Simulation summary

We ran r²SCAN on the (010) surface of Pd2TlPb3 [Fmm2] and found that its surface energy is 0.49 J/m².
We ran r²SCAN on the (101) surface of beta-silicon triboride and found that its surface energy is 2.21 J/m².
We ran r²SCAN on the (0001) surface of Nb4SiC2 [P6_3/mmc] and found that its surface energy is 2.20 J/m².
We ran r²SCAN on the (1-32) surface of Zn15CdGe16As8P24 [P1] and found that its surface energy is 0.82 J/m².
We ran r2SCAN+rVV10 on the (103) surface of defect chalcopyrite zinc indium selenide and found that its surface energy is 0.66 J/m².
We ran r²SCAN on the (0001) surface of CuGa15Si16O48 [P31m] (remark: may be polar) and found that its surface energy is 1.32 J/m².
We ran r²SCAN on the (041) surface of Sc4O [Cmce] and found that its surface energy is 1.24 J/m².
When the (20-21) surface of PdScGe [P-62m] is calculated with r²SCAN, the surface energy is 1.44 J/m².
When the (211) surface of brownmillerite barium indate is calculated with r2SCAN+rVV10, the surface energy is 1.19 J/m².
We ran r²SCAN on the (010) surface of AuNb2Ta [Cmmm] and found that its surface energy is 2.15 J/m².
We ran r²SCAN on the (110) surface of RhPrSi2 [Cmcm] and found that its surface energy is 1.47 J/m².
We ran r2SCAN+rVV10 on the (112) surface of Hf5O2 [C2/c] and found that its surface energy is 2.18 J/m².